First-principles data

formula	space group	case	method	calculated electronic band gap [eV]	measured
AlY2Zn	P4/mmm, tetragonal	-	WC	0.00	-
B2TiV	Pmc2_1, orthorhombic	1:1 superlattice	LDA	0.00	-
C2CrMoTaV	Pm, monoclinic	1:1 superlattice	HSE06	0.00	-
GeNTi3	Cmcm, orthorhombic	-	OFR2	0.00	-
Au2TaWZr4	Pmma, orthorhombic	2:2 superlattice	vdW-DF3-opt1	0.00	-
Ir2Si	Pnma, orthorhombic	-	r²SCAN	0.00	-
CaSi2	I4_1/amd, tetragonal	-	PBEsol+SOC	0.00	band gap = 0 eV (α-ThSi2 type, a metal, no gap)
CW2	Pbcn, orthorhombic	-	HSE06	0.00	band gap = 0 eV (orthorhombic, metallic, no gap)
BaHgO2	R-3m	-	HSE06	3.79	-
GaMo6Rh	Pm-3, cubic	-	r2SCAN+rVV10	0.00	-
AgCdLaP2	P3m1, trigonal	-	HSE06	1.23	-
ZrNbC	P3m1	1 + 1 superlattice	HSEsol	0.00	-
Br2CrFIn	P4/mmm, tetragonal	-	BEEF-vdW	0.00	-
Bi2Po3	-	2D sheet	HSE06+D3	0.83	-
Hf4SnZn	P4/mmm, tetragonal	1:1 superlattice	LDA	0.00	-
YBiIn2O6	P-3m1	1 + 1 superlattice	evGW0@PBEsol	2.22	-
AgH4Li3Se4	P2, monoclinic	-	r²SCAN	2.68	-
Ca2CdGa6Li	P-4m2, tetragonal	2:2 superlattice	HSE06	0.00	-
Mn2ReTa4W	Pmm2, orthorhombic	-	HISS+SOC	0.00	-
AsPSnZn	P-4, tetragonal	2:2 superlattice	HSE12	1.43	-
Cd2Ti4SiC	P2/c	2 + 2 superlattice	GGA-PBEsol	0.00	-
Co2GaGe	Fm-3m, cubic	-	HSE06	0.00	-
O4SnZr	Cmmm, orthorhombic	1:1 superlattice	r2SCAN0	5.13	-
LuS8Ta2Y	P2/m, monoclinic	2:2 superlattice	HSE06+D3	0.95	-